Calculated properties

formula, space group, system, method, result
orthorhombic ordered Si0.5Sn0.5(110), "Pnnm, No. 58", "9.8 Å slab, dangling bonds saturated with H", HSEsol, calculated band gap 1.59 eV
monoclinic CdK2SbH(010), "P2_1/m, No. 11", 9.6 Å thin film, r²SCAN, electron affinity 1.80 eV
orthorhombic Al9TaTi2, "Fmmm, No. 69", "neutral vacant Al site (site 2 of 4), 36-atom supercell, referenced to the pure elements", r²SCAN, formation energy 2.87 eV
tetragonal Rh3Hf2Y(110), "P4/mmm, No. 123", 9.1 Å thin film, GGA-PBEsol, work function 3.88 eV